{"formula": "Rb4FrI5", "sg": "R-3m, No. 166", "xc": "r2SCAN+rVV10", "E_form [eV per atom]": -1.70}